Within PW6B95-D3(BJ)//ωB97X-D3(BJ), the gas-phase ligand exchange Pt(CH3)3Cp + AlCl3 → Pt(CH3)2CpCl + Al(CH3)Cl2 (remark: not checked against measurements) is found to have a reaction enthalpy at 298 K of 64.3 kJ/mol.

Within r2SCAN-D4//ωB97X-D3(BJ), the vapor-phase conversion of PtCl2(CO)2 to Pt(CH3C(O)O)Cl(CO)2 by protonolysis with CH3C(O)OH (byproduct HCl) (remark: the same calculation in ωB97M-V missed its lab check on transition metals' reaction enthalpies; a species has a lower, rearranged form) is found to have a reaction enthalpy at 298 K of 66.8 kJ/mol.

the gas-phase ligand-exchange reaction (η5-C5H5)Ni(C3H5) + SiCl(CH3)3 → (η5-C5H5)NiCl + Si(CH2CHCH2)(CH3)3 was studied in CCSD(T)//ωB97X-D3(BJ) (remark: not checked against measurements; a large T1 diagnostic), where its reaction enthalpy at 298 K equals 89.1 kJ/mol.

the gas-phase ligand exchange MoHCl4 + AlH3 → MoH2Cl3 + AlH2Cl was studied in r2SCAN-D4//ωB97X-D3(BJ) (remark: not checked against measurements), where its reaction enthalpy at 298 K equals -100.9 kJ/mol.